GdMoC2 (Pnma) by r²SCAN → volume 13.3 Å³/atom
Ca<sub>2</sub>CuIn<sub>8</sub> (P4/mmm) by r²SCAN → volume 24.3 Å³/atom
NaTl<sub>2</sub>NpBr<sub>6</sub> (P2<sub>1</sub>/c) by r²SCAN+U → volume 34.5 Å³/atom
Mg16Al12F (Cm) by r²SCAN → volume 19.8 Å³/atom
Hf<sub>2</sub>RuPt (Cmcm) by r²SCAN → volume 17.9 Å³/atom
CmIr<sub>2</sub> (Fd-3m) by r²SCAN → volume 18.2 Å³/atom
Ag6ZnSn (Amm2) by r²SCAN → volume 17.7 Å³/atom
La4Ni4Bi3Sb5 (P-4m2) by r²SCAN+rVV10 → volume 24.9 Å³/atom
C13H11ClCuN3 (Cmc21) by r²SCAN+rVV10 → volume 9.8 Å³/atom
CaHfIr2Al (I-4m2) by r²SCAN → volume 20.0 Å³/atom
TlCaBiF6 (P-31c) by r²SCAN → volume 20.2 Å³/atom
Hf<sub>2</sub>MnFe<sub>3</sub> (R-3m) by r²SCAN → volume 14.6 Å³/atom
Sc<sub>2</sub>SiO<sub>4</sub>(CO<sub>3</sub>) (P-1) by r²SCAN → volume 10.1 Å³/atom
Ta<sub>7</sub>Mo (R-3m) by r²SCAN → volume 17.7 Å³/atom
Ir5B4 (P63/mmc) by r²SCAN → volume 11.1 Å³/atom
AgAlSiO4 (I-4) by r²SCAN → volume 13.6 Å³/atom